Within BEEF-vdW, Pb replacing Sn in Fe2CoSn (#216) (site fraction 1/8) (remark: doubtful: it includes the strain energy of another functional's geometry) is found to have a substitutional energy of 1.47 eV.
Within HSE06, Co substituting for Ti in β-Ti3Au (Pm-3n) (1 in 24) is found to have a substitutional energy of 0.96 eV.
Within SevenNet-l3i5 (machine-learned potential), Ni replacing Au (site 2 of 2) in Au3Cu (#59) (site fraction 1/24) is found to have a substitutional energy of 0.29 eV.
Within PBEsol, Ru replacing Hf in NaCl-type HfC (site fraction 1/16) is found to have a substitutional energy of 4.27 eV.